Computed values

CdGa5Al5O16 in Cm, No. 8, neutral O-site vacancy (V_O) (site 12 of 12), 27-atom simulation cell, with respect to the elemental phases | HSE06 | formation energy 4.89 eV
FeCoAl12 in Amm2, No. 38, neutral Co antisite on the Al site (Co_Al) (next to 10 Al and 1 Fe), 28-atom simulation cell, with respect to the elemental phases | r2SCAN | formation energy -0.99 eV
Ba6RhSb2 in P31m, No. 157, neutral Rh antisite on the Sb site (Rh_Sb), 27-atom simulation cell, with respect to the elemental phases | PBEsol | formation energy 2.73 eV
Zr4PdAu in P4/mmm, No. 123, neutral Au antisite on the Pd site (Au_Pd), 24-atom simulation cell, with respect to the elemental phases | HSE06 (remark: doubtful: it includes the strain energy of another functional's geometry) | formation energy 0.49 eV
Y3InN2 in P6_3/mmc, No. 194, neutral Y antisite on the In site (Y_In), 36-atom simulation cell, with respect to the elemental phases | PBEsol | formation energy 1.41 eV
MgIn2VO6 in R3, neutral O vacancy (4-fold site), 40-atom cell, from the pure elements | r2SCAN (remark: doubtful: the cells may differ in a second way, such as a distortion that only some of them made, so their differences needn't come from the stated change) | formation energy 3.71 eV
SrAg9Zn3 in C2/m, No. 12, neutral O interstitial defect (O_i), 26-atom simulation cell, with respect to the elemental phases | r2SCAN | formation energy -1.98 eV
ZrTi3N in Pm-3m, No. 221, neutral Ti-site vacancy (V_Ti), 40-atom simulation cell, with respect to the elemental phases | LDA (remark: doubtful: it includes the strain energy of another functional's geometry) | formation energy 3.90 eV
Cs2Mn3Se4 in Ibam, No. 72, neutral native Mn interstitial (Mn_i), 36-atom simulation cell, with respect to the elemental phases | TM (remark: not the ground state; doubtful: it includes the strain energy of another functional's geometry) | formation energy 1.11 eV
C15 ZrCr2 in Fd-3m, neutral Zr-on-Cr antisite, 24-atom cell, Cr-rich | WC (remark: doubtful: it includes the strain energy of another functional's geometry) | formation energy 1.27 eV
ordered In0.5Ga0.5P0.25As0.75 in P3m1, No. 156, neutral Ga antisite on the P site (Ga_P), 32-atom simulation cell, with respect to the elemental phases | HSE06 (remark: doubtful: it includes the strain energy of another functional's geometry) | formation energy 2.30 eV
Y2RhPt5 in Pbam, No. 55, neutral Rh-site vacancy (V_Rh), 32-atom simulation cell, with respect to the elemental phases | PBEsol | formation energy 0.95 eV